DFT results

We ran r2SCAN+rVV10 on an F atom (bonded to Ge of the surface; one of 2 alike) of reacted F2 (split into 2 × F (on Ge)) on Ge(100)-2×1 surface saturated with H–Ge–Ge–OH dimers, all oriented the same way within a row (adsorbed at a surface density of 0.78 × 10¹⁴ per cm²) (remark: other products may be lower) and found that its bond length between adsorbate F and surface Ge is 1.75 Å and its vertical offset Δz from the highest non-H atom of the pre-adsorption surface is 0.2 Å.